DFT results

α-cristobalite SiO2(101) with 4.9 single silanols per nm², band of the O-H stretch of OH bonded to Ga and Si (one mode per cell) at the reacting site after the step Ga-O-H* + HfCl4 → Ga-O-HfCl3* + HCl (earlier: GaMe3 binds at O-H and loses Me as CH4, then H2O replaces the grafted group's Me with OH, releasing CH4 (twice)), 1.6 nm² cell by PBEsol (remark: another conformer than in r2SCAN+rVV10; the product may have lower forms) → bond length averaged over the stretching bonds 0.979 angstrom